gas-phase ion-pair formation e⁻ + HfBr(NMe2)2 → HfBr(NMe2)⁻ + NMe2⁺ (rearranged) + e⁻ / B2GP-PLYP-D3(BJ)//ωB97X-D3(BJ) (remark: not checked against measurements) / minimum energy thermochemically required for the reaction at 0 K 9.04 eV
gas-phase dissociative ionization e⁻ + Zr(vinyl)(NMe2)3 → Zr(NMe2)3⁺ + C2H3 + 2 e⁻ / B2GP-PLYP-D3(BJ)//ωB97X-D3(BJ) (remark: not checked against measurements) / minimum energy thermochemically required for the reaction at 0 K 8.71 eV
gas-phase dissociative ionization e⁻ + SbMe2(NEt2) → SbMe2 + NEt2⁺ (rearranged) + 2 e⁻ / B2GP-PLYP-D3(BJ)//ωB97X-D3(BJ) (remark: not checked against measurements) / minimum energy thermochemically required for the reaction at 0 K 7.29 eV
gas-phase dissociative electron attachment e⁻ + TiCp(NH2)2 → Ti(NH2)2 + Cp⁻ / CCSD(T)//ωB97X-D3(BJ) (remark: not checked against measurements) / minimum energy thermochemically required for the reaction at 0 K 2.69 eV